{"compound": "K₃DyAs₂S₈(110) slab", "space_group": "C2/c, No. 15", "system": "K termination above As, from the bulk band edges", "method": "r²SCAN+rVV10", "remark": "4f levels left out", "ionization potential (IP) [eV]": 5.75}
{"compound": "Ag₂HgGeTe₄(110) slab", "space_group": "I-4, No. 82", "system": "AgGeTe₂ termination above Te, from the bulk band edges", "method": "hybrid DFT (HSE06)", "ionization potential (IP) [eV]": 5.01}
{"compound": "BiB₂O₄F(10-10) slab", "space_group": "P3₂, No. 145", "system": "F (out of BiF₂) termination above O and Bi, from the bulk band edges", "method": "DFT (r2SCAN)", "ionization potential (IP) [eV]": 7.88}
{"compound": "Pd(AsF6)2", "space_group": "P-1", "system": "(01-2) surface, ending in half a plane of F over half a plane of F, half a plane of PdAs2, half a plane of F, half a plane of F and 2 F, from the bulk band edges", "method": "hybrid DFT (HSE06)", "ionization potential (IP) [eV]": 11.09}
{"compound": "K₃La(AsO₄)₂(100) slab", "space_group": "P2₁, No. 4", "system": "K termination above O, from the bulk band edges", "method": "DFT (r2SCAN)", "ionization potential (IP) [eV]": 5.35}
{"compound": "Ba₂SrO₃(010) slab", "space_group": "Fddd, No. 70", "system": "Ba₂SrO₃ termination above Ba₂SrO₃, from the bulk band edges", "method": "hybrid DFT (HSE06)", "ionization potential (IP) [eV]": 4.08}
{"compound": "GaAlP2", "space_group": "R3m", "system": "(11-20) surface, ending in GaAlP2 over GaAlP2, from the bulk band edges", "method": "hybrid DFT (HSE06)", "ionization potential (IP) [eV]": 5.97}
{"compound": "BaLaAgSe₃(001) slab", "space_group": "Cmcm, No. 63", "system": "half a layer of BaAgSe termination above Se, from the bulk band edges", "method": "r²SCAN+rVV10", "ionization potential (IP) [eV]": 4.94}
{"compound": "strontium magnesium tetrafluoride(110) slab", "space_group": "Cmc2₁, No. 36", "system": "F termination above Sr, from the bulk band edges", "method": "hybrid DFT (HSE06)", "ionization potential (IP) [eV]": 8.94}
{"compound": "ordered Hf₀.₅Zr₀.₅O₂(114) slab", "space_group": "I4₁/a, No. 88", "system": "4 O termination above HfZr, from the bulk band edges", "method": "hybrid DFT (HSE06)", "ionization potential (IP) [eV]": 9.00}
{"compound": "Cu₂Ga₂SeS₃(11-1) slab", "space_group": "C2, No. 5", "system": "GaS₂ termination above Cu, from the bulk band edges", "method": "DFT (r2SCAN)", "ionization potential (IP) [eV]": 5.28}
{"compound": "AgCoF₅(110) slab", "space_group": "C2/c, No. 15", "system": "half a layer of F termination above F and 2 Ag, from the bulk band edges", "method": "r²SCAN+U", "ionization potential (IP) [eV]": 8.61}